Computed values

| compound | symmetry | theory | volume [Å³/atom] |
|---|---|---|---|
| tetragonal CsNaPb<sub>2</sub>Br<sub>6</sub> | P4/mmm | PBEsol+D3(BJ) | 38.7 |